First-principles data

Formula & Symmetry & Case & Theory & Surface energy [J/m²] \\
\hline
Ba$_{2}$AgCu (11$\bar{2}$0) & R3m & 6.9 Å film & PBEsol & 0.56 \\